Calculated properties

Compound; Case; Functional; Remark; C_Q (e²qQ/h) of ¹⁷O [MHz]
amorphous InGaZnO4 (cooled at 3 K/ps); O atom (bonded to 1 In, 1 Ga and 2 Zn at 1.86 to 2.17 Å) (the lower in coupling of 2 such), defect-free, quenched sample 1; r2SCAN with semicore states; "such values missed their lab check; a learned potential made the glass"; 2.40